Calculated properties

LaTeCl in P63mc by rev-vdW-DF2 => bulk modulus 43 GPa